First-principles data

Compound	Space group	Theory	Largest atomic moment [μB]	Magnetisation [T]	Size of the spin polarisation at Fermi level [%]	Lead of parallel spins over the best other order [meV per magnetic atom]
Mg36TcIr17	P4/mmm	DFT-r2SCAN	2.00	0.00	0.00	-14